At the r2SCAN level, Sr2SiS4 (010) in P21/m shows a surface energy σ of 0.38 J/m2.
According to r2SCAN+D4, C3N3Cl3 (201) in C2/c has a surface energy σ of 0.12 J/m2.
At the r2SCAN level, the (011) surface of CaRh5P3 in Cmcm (remark: perhaps lowered by a distortion) shows a surface energy σ of 1.36 J/m2.
According to r2SCAN, NiAuSn (212) in Pnma (spin polarization neglected) has a surface energy σ of 1.08 J/m2.
At the r2SCAN level, LiCaP (001) in Pnma shows a surface energy σ of 0.93 J/m2.
At the r2SCAN+rVV10 level, POBr2F (20-1) in P21/c shows a surface energy σ of 0.14 J/m2.
At the r2SCAN+rVV10 level, PrSn2 (010) in Cmmm shows a surface energy σ of 0.96 J/m2.
According to r2SCAN, the (110) surface of Tl2HgSnSe4 in I-42m (remark: may be polar) has a surface energy σ of 0.50 J/m2.
At the r2SCAN level, the (114) surface of Ir4CuGa3 in I4/mmm shows a surface energy σ of 1.87 J/m2.
At the r2SCAN level, Li2Te (10-11) in P63/mmc (remark: perhaps lowered by a distortion) shows a surface energy σ of 0.38 J/m2.
According to r2SCAN+U, TlBa2Cr2F11 (101) in I4/mmm has a surface energy σ of 0.34 J/m2.
According to r2SCAN, BaCaSi (201) in Pnma has a surface energy σ of 0.65 J/m2.